First-principles data

## Bi2TeS2 [R3m]
r2SCAN meta-GGA results
EPC constant λ at an n-type doping level of 0.05 electrons/atom (r2SCAN): 0.45
α²F-weighted log-average phonon energy from r2SCAN with 0.05 excess electrons per atom: 6.9 meV
Tc (anisotropic, r2SCAN, 0.05 e⁻/atom doping): 0.5 K
SC transition temperature (r2SCAN, electron-doped, 0.05 e⁻/atom): 0.4 K

## rhombohedral GaSiTe [R-3m]
r2SCAN meta-GGA results
EPC constant λ at an n-type doping level of 0.05 electrons/atom (r2SCAN): 0.45
α²F-weighted log-average phonon energy from r2SCAN with 0.05 excess electrons per atom: 13.9 meV
Tc (anisotropic, r2SCAN, 0.05 e⁻/atom doping): 1.3 K
SC transition temperature (r2SCAN, electron-doped, 0.05 e⁻/atom): 1.0 K

## Rb2CdO2 [Pbcn]
r2SCAN meta-GGA results
EPC constant λ at an n-type doping level of 0.05 electrons/atom (r2SCAN): 0.191
α²F-weighted log-average phonon energy from r2SCAN with 0.05 excess electrons per atom: 22.2 meV
Tc (anisotropic, r2SCAN, 0.05 e⁻/atom doping): 0.0 K
SC transition temperature (r2SCAN, electron-doped, 0.05 e⁻/atom): 0.0 K